Simulation summary

3C polytype of SiC (F-43m) with manganese substituting for 3.12% of the silicon at a dopant density of 1.5×10²¹ cm⁻³, periodically repeated neutral dopants, lattice constants fixed at the undoped r2SCAN values, no SOC / TASK on r2SCAN geometries (remark: not checked against measurements) / calculated mean energy of the lowest majority-spin Mn d level in the gap above the valence band edge: 1.38 eV / calculated bottom of the lowest majority-spin Mn d level in the gap (above the valence band edge): 1.20 eV / calculated top of the lowest majority-spin manganese d state in the gap, referenced to the valence band top: 1.59 eV / filling of the lowest majority-spin Mn d level in the forbidden gap: 52 % / share on Mn of the lowest majority-spin Mn d level in the gap: 44 %